Calculated properties

We ran r2SCAN on Ni10ScCa [Pmmm] and found that its mean Ca Bader volume is 12.1 Å^3, its mean Sc Bader volume is 10.7 Å^3 and its mean Ni Bader volume is 13.2 Å^3. We ran r2SCAN on In2CaN2 [R-3m] and found that its mean Ca Bader volume is 11.6 Å^3, its mean In Bader volume is 18.5 Å^3 and its mean N Bader volume is 15.1 Å^3. We ran r2SCAN+rVV10 on UCsSe2F [P2_1/m] and found that its mean Cs Bader volume is 38.3 Å^3, its mean U Bader volume is 20.6 Å^3, its mean Se Bader volume is 40.4 Å^3 and its mean F Bader volume is 17.3 Å^3. When Mn2Sn3O8 [C2/m] is calculated with r2SCAN+U, the mean Mn Bader volume is 11.9 Å^3, the mean Sn Bader volume is 10.1 Å^3 and the mean O Bader volume is 14.4 Å^3. We ran r2SCAN+rVV10 on C14H21NO3 [P2_1] and found that its mean C Bader volume is 8.9 Å^3, its mean H Bader volume is 5.9 Å^3, its mean O Bader volume is 15.9 Å^3 and its mean N Bader volume is 13.5 Å^3. When AgGdSe2 [I4_1md] is calculated with r2SCAN+rVV10, the mean Ag Bader volume is 20.9 Å^3, the mean Gd Bader volume is 17.1 Å^3 and the mean Se Bader volume is 30.2 Å^3. We ran r2SCAN on Au2NiSc [I-4m2] and found that its mean Sc Bader volume is 9.8 Å^3, its mean Ni Bader volume is 13.5 Å^3 and its mean Au Bader volume is 20.3 Å^3. We ran r2SCAN on PuRa2N3 [Cmcm] and found that its mean Ra Bader volume is 30.3 Å^3, its mean Pu Bader volume is 21.7 Å^3 and its mean N Bader volume is 17.3 Å^3. We ran r2SCAN+rVV10 on Sr6Ge2NF [Fm-3m] and found that its mean Sr Bader volume is 20.8 Å^3, its mean Ge Bader volume is 53.4 Å^3, its mean N Bader volume is 17.9 Å^3 and its mean F Bader volume is 14.1 Å^3. When Ga2Te3 [Cm] is calculated with r2SCAN+rVV10, the mean Ga Bader volume is 18.2 Å^3 and the mean Te Bader volume is 40.0 Å^3. When Ag5La2Cl12 [P-1] is calculated with r2SCAN+rVV10, the mean Ag Bader volume is 18.2 Å^3, the mean La Bader volume is 20.3 Å^3 and the mean Cl Bader volume is 27.2 Å^3. When Mo5V6Ta [Cmmm] is calculated with r2SCAN, the mean Ta Bader volume is 17.3 Å^3, the mean V Bader volume is 11.0 Å^3 and the mean Mo Bader volume is 18.1 Å^3. We ran r2SCAN on GaIn2Mg8 [Immm] and found that its mean Mg Bader volume is 9.4 Å^3, its mean In Bader volume is 58.1 Å^3 and its mean Ga Bader volume is 51.0 Å^3. We ran r2SCAN on Cu2La5 [C2/c] and found that its mean La Bader volume is 31.2 Å^3 and its mean Cu Bader volume is 28.9 Å^3. We ran r2SCAN on PdAsO4 [C2/c] and found that its mean Pd Bader volume is 17.3 Å^3, its mean As Bader volume is 7.7 Å^3 and its mean O Bader volume is 15.8 Å^3. When AlPd4Ac [Cmmm] is calculated with r2SCAN, the mean Ac Bader volume is 23.5 Å^3, the mean Pd Bader volume is 20.2 Å^3 and the mean Al Bader volume is 8.3 Å^3. We ran r2SCAN on Al6Co5Li [Cmmm] and found that its mean Li Bader volume is 2.8 Å^3, its mean Co Bader volume is 19.7 Å^3 and its mean Al Bader volume is 6.4 Å^3. When InNi2Pr2 [P4/mbm] is calculated with r2SCAN, the mean Pr Bader volume is 21.3 Å^3, the mean Ni Bader volume is 19.7 Å^3 and the mean In Bader volume is 28.1 Å^3. We ran r2SCAN on NiRh12Ir3 [P4/mmm] and found that its mean Ni Bader volume is 10.5 Å^3, its mean Rh Bader volume is 13.5 Å^3 and its mean Ir Bader volume is 15.2 Å^3. We ran r2SCAN on Al2Ca8Ge [Immm] and found that its mean Ca Bader volume is 18.7 Å^3, its mean Al Bader volume is 65.6 Å^3 and its mean Ge Bader volume is 58.1 Å^3. When K2Mn2CrO6 [C2] is calculated with r2SCAN+U, the mean K Bader volume is 17.6 Å^3, the mean Mn Bader volume is 7.5 Å^3, the mean Cr Bader volume is 7.9 Å^3 and the mean O Bader volume is 13.4 Å^3. When Cu2Te2O5Br2 [P-4] is calculated with r2SCAN+U, the mean Cu Bader volume is 11.4 Å^3, the mean Te Bader volume is 18.9 Å^3, the mean Br Bader volume is 35.3 Å^3 and the mean O Bader volume is 13.6 Å^3. When Sc5TiAl3 [P63/mcm] is calculated with r2SCAN, the mean Sc Bader volume is 13.5 Å^3, the mean Ti Bader volume is 18.0 Å^3 and the mean Al Bader volume is 33.3 Å^3. When AgPt3B [Imm2] is calculated with r2SCAN, the mean Pt Bader volume is 16.8 Å^3, the mean Ag Bader volume is 15.3 Å^3 and the mean B Bader volume is 5.6 Å^3.